crystal; case; method; remark; result
Mo(110), with half a layer of O in threefold hollows (2×1); "C atom (in C5MoO5; bonded to O and Mo, and to 3 Mo of the surface) of reacted Mo(CO)6 (split into C5MoO5 (on Mo and O) and CO (on Mo)), coverage 0.89 per nm²"; RPBE ΔSCF on r²SCAN+rVV10 geometries; "its lab check passed, but had no case like this; other products may be lower"; C 1s core-electron binding energy (CEBE) from EF on a scale anchored to one measured line 284.76 eV
clean Ir(111); C atom (bonded to 2 H, C and Al, and to Ir of the surface) of intact adsorbed AlEt3, areal coverage of 0.98 per square nanometer; RPBE ΔSCF on r²SCAN+rVV10 geometries; "its lab check passed, but had no case like this; partly dissociated, with a bond stretched by over 18%"; C 1s core-electron binding energy (CEBE) from EF on a scale anchored to one measured line 284.03 eV
clean C54-TiSi2(001) slab; "C atom (in C5H5Co; bonded to H, 2 C and Co; one of 5 alike) of reacted CoCp(CO)2 (split into C5H5Co (on Si and Ti), CO (on Ti) and CO (on Si and Ti)), areal coverage of 0.64 per square nanometer"; PBEsol ΔSCF on r²SCAN+rVV10 geometries; "its lab check passed, but had no case like this; the thin slab distorts; the surface is metastable, as it has a lower form; other products may be lower"; C 1s core-electron binding energy (CEBE) from EF on a scale anchored to one measured line 284.52 eV
H/Si(100)-(2×1) (1 ML, one H per dimer atom); "C atom (in C13H17HfO; bonded to H, 2 C and Hf; one of 8 alike) of the adsorbed product of the step Si-H* + Hf(MeCp)2Me(OMe) → Si-Hf(MeCp)2(OMe)* + CH4, areal coverage of 0.85 per square nanometer"; PBEsol ΔSCF on r²SCAN+rVV10 geometries; "its lab check passed, but had no case like this; the product may have lower forms"; EB(C 1s) (adsorbate-free surface E_vac = 0, calibrated to one experimental line) 289.52 eV